Within r²SCAN, B substituting for Si at the coincidence interface of C54 TiSi₂(001) with N-terminated TiN(111) (substitutional on Si, 3.7 Å off the interface plane, area per solute 1.38 nm², surface cells matched 7:19, θ = 4.2°, ε(TiN) = -3.1% and -3.6%, a < b < c convention) (remark: not checked against measurements; an idealized interface, with no sites tried inside the TiN; the solute relaxes over 1 Å off that site) is found to have an impurity segregation energy with respect to a substitutional lattice site in bulk TiSi₂ (negative if bound) of -1.81 eV.
Within RPBE, Sn_Si at the (113) twin boundary in C54 TiSi₂ (Γ = 1/0.72 atoms/nm², orthorhombic axes labelled so that a < b < c) (remark: not checked against measurements) is found to have a ΔE_seg for the lowest-energy segregation site, bulk TiSi₂ substitutional reference (negative = attractive) of -1.02 eV.
W_Si at the coincidence-site interface between C54 TiSi₂(001) and 3C-SiC(111) terminated by Si (area per solute 0.59 nm², commensurate at 3:7 surface cells, twist angle of 10.7°, in-plane strains of 1.6% and 1% in SiC, lattice axes labelled a < b < c) was studied in RPBE (remark: not checked against measurements; an idealized interface, with no sites tried inside the SiC), where its ΔE_seg for the lowest-energy segregation site, bulk TiSi₂ substitutional reference (negative = attractive) equals -2.55 eV.
Ti-site W at the coherently matched interface of TiSi₂(001) (C54 structure) with SiO₂(0001) (α-quartz, O termination) (substitutional on Ti, 1.2 Å off the interface plane, area per solute 0.59 nm², surface cells matched 1:1, θ = 0.1°, ε(SiO₂) = -2.9% and -3.4%, a < b < c convention) was studied in r²SCAN (remark: not checked against measurements; an idealized interface, with no sites tried inside the SiO2), where its impurity segregation energy with respect to a substitutional lattice site in bulk TiSi₂ (negative if bound) equals 0.84 eV.